We ran PBE0-D3(BJ)//ωB97X-D3(BJ) on the electron-induced dipolar dissociation of gaseous MgClI into I⁻ and MgCl⁺ (remark: not checked against measurements) and found that its thermochemical onset at 0 K is 8.18 eV.

When the dissociation of adsorbed SiI3CH3 into adsorbed SiI2CH3 and I on Cu(111) is calculated with harmonic transition-state theory on rev-vdW-DF2 (remark: this method missed its lab check on barriers), the log10 of the forward rate coefficient in s⁻¹ at 200 °C is 12.8, the log10 of the forward rate coefficient in s⁻¹ at 300 °C is 12.9, the log10 of the forward rate coefficient in s⁻¹ at 400 °C is 13.0, the log10 of the backward rate constant in site⁻¹ s⁻¹ at 300 °C and unit coverages is 7.4 and the log10 of the reaction probability per incident gas molecule at 300 °C is 0.0.

When the reaction HfCl(NH3)(g) + e⁻ → Hf(NH3)⁺(g) + Cl(g) + 2e⁻ is calculated with PBE0-D3(BJ)//ωB97X-D3(BJ) (remark: not checked against measurements), the thermochemical onset at 0 K is 10.83 eV.

We ran scalar-relativistic r2SCAN on the beryllium–lutetium neutral-atom pair in isolation (lowest electronic state found, relative to the separate atoms) (remark: not checked against measurements) and found that its potential energy of interaction with the atoms 0.15 Å apart is 8512.9 eV, its potential energy of interaction with the atoms 0.2 Å apart is 4702.7 eV, its potential energy of interaction with the atoms 0.25 Å apart is 2841.5 eV, its potential energy of interaction with the atoms 0.3 Å apart is 1844.7 eV, its potential energy of interaction with the atoms 0.35 Å apart is 1255.0 eV and its potential energy of interaction with the atoms 0.4 Å apart is 877.2 eV.

When a Ga atom (bonded to 4 O; 3.66 Å from the defect) at interstitial H (charge +1; as a hydroxyl; nearest metals Ga at 2.4 Å, Ga at 2.7 Å, In at 2.8 Å, Ga at 3.1 Å and Ga at 3.4 Å) in a-InGaZnO (In:Ga:Zn = 3:2:1) is calculated with LAK on r2SCAN geometries (remark: such values missed their lab check; a learned potential made the glass), the NQCC C_Q for Ga-71 is 10.2 MHz.

We ran transition-state theory on r2SCAN+rVV10 on the reaction O-H* + MoCl5 → O-MoCl4* + HCl at a full inhibitor layer of pyrrole (bound by pyrrole + OH* → C4H4N* + H2O; 2.7 per nm²) on amorphous Al2O3 with 7.2 OH per nm² (1.11 nm² cell, gas at 10 Pa) (remark: not checked against measurements; from a constrained structure, not a true saddle; one patch of a glass that a learned potential made; the slab has a lower form; the true top may be higher; with estimated vibrations) and found that its Arrhenius activation energy at 400 °C, relative to the adsorbed state is 0.53 eV, its log10 of the forward prefactor in s⁻¹ at 400 °C, with the adsorbed state as the initial state is 13.2, its log10(k/s⁻¹) from the adsorbed state at 400 °C is 9.2 and its log10 of the reaction probability at 400 °C is -0.2.

We ran ωB97M-V/SMD//B3LYP-D4 on the aqueous cleavage of the Si-C bond of Si(OH)F2-CH3 (a cluster model of a low-k organosilicate) by HF2⁻ (3 further explicit waters, etchant at 1 mol/L, associative path) (remark: this method missed its lab check) and found that its IM3 adduct electronic energy (vs. free reactants) is -56.7 kJ/mol, its electronic energy of the fourth transition state relative to the separated reactants (Si-C breaks and H transfer) is 59.0 kJ/mol and its Eel(product complex) − Eel(separated reactants) is -164.5 kJ/mol.

We ran PBEsol (partly with r2SCAN force constants) + T-matrix and Boltzmann transport on a P dopant on a C site in beta-silicon carbide (charge +1, no free-carrier scattering) (remark: the same calculation in r2SCAN missed its lab check on dopants that give free carriers; the defect's scattering is probably a little low; may not be converged in the phonon mesh) and found that its phonon thermal conductivity at 300 K and a defect density of 1 × 10¹⁷ cm⁻³ is 482 W/(m K), its lattice thermal conductivity κL (300 K, 1e18 defects/cm³) is 476 W/(m K), its κL at 300 K with 1 × 10¹⁹ defects/cm³ is 434 W/(m K), its lattice contribution to the thermal conductivity at 300 K with 1 × 10²⁰ defects per cm³ is 300 W/(m K) and its κL at 300 K with 1 × 10²¹ defects/cm³ is 157 W/(m K).